First-principles data

| Compound | Space group | Case | Method | Remark | Result |
|---|---|---|---|---|---|
| Cu4SnSiS6 | Cm | - | PET-OMat-S (machine-learned potential) | - | modulus of rigidity (Hill average) 30.94 GPa; Young's modulus (Voigt–Reuss–Hill average) 81.04 GPa; maximum zone-centre vibrational frequency of the computational cell 489.4 cm^-1; mixing enthalpy with respect to Imm2 Cu2SiS3 and Imm2 Cu2SnS3 1.172 meV per atom; νH 0.310; longitudinal wave velocity of the polycrystalline aggregate 5.116 km s⁻¹ |
| YNbSe4 | C2/c | - | r²SCAN-L | doubtful: it includes the strain energy of another functional's geometry | formation energy -1.2 eV atom⁻¹ |
| Mo8Ru | I4/mmm | (110) face, 6.6 Å thin film | r²SCAN+SOC | - | DOS within ~0.2 eV of EF 1.123 states/eV per atom |
| Bi4P3Se | Pm | - | r2SCAN | - | mean atomic volume 27 A^3/atom |
| Cu3TaS3Te | R3m | neutral Ta self-interstitial (Ta_{i}), 32-atom supercell | r2SCAN | - | largest displacement magnitude among host-lattice atoms 0.617 Å |
| Mg2TiGeN4 | Pmn21 | - | PET-OMat-S+D3(BJ) (machine-learned potential) | - | modulus of rigidity (Hill average) 67.02 GPa; Young's modulus (Voigt–Reuss–Hill average) 174.5 GPa; maximum zone-centre vibrational frequency of the computational cell 762.5 cm^-1; νH 0.302; longitudinal wave velocity of the polycrystalline aggregate 7.809 km s⁻¹; polycrystalline transverse sound velocity 4.159 km s⁻¹ |
| RhCo2Ni3Al6 | Amm2 | Ga substituting for Co (site 2 of 2), 1 in 4 | LDA | - | DOS within ~0.4 eV of EF 0.495 states/eV per atom; electron spin polarization in an energy window around EF -1.83 %; net spin magnetisation per cell 0.930 Bohr magnetons; largest on-site spin moment 0.296 Bohr magnetons |
| MgPb2S2Se | P-3m1 | - | CAM-B3LYP | doubtful: the step to a band edge, which was taken from another method's bands, may not hold here | theoretical maximum gap around the Fermi energy 3.156 eV; theoretical energy gap between occupied and unoccupied states 3.156 eV |